DFT results

Crystal & Space group & Case & Functional & Mean atomic volume [Å3/atom] \\
\hline
GaAlP2 (gallium aluminum phosphide) & P-4m2 & biaxial ε_∥ = -0.5%, (001) plane & SevenNet-l3i5 (machine-learned potential) & 20.7 \\